{"compound": "YPdGa", "space_group": "P-62m, No. 189", "system": "under biaxial strain of -1.6% in the (0001) plane", "method": "r²SCAN-L", "mean in-plane normal stress in the tension-positive convention [GPa]": -2.467}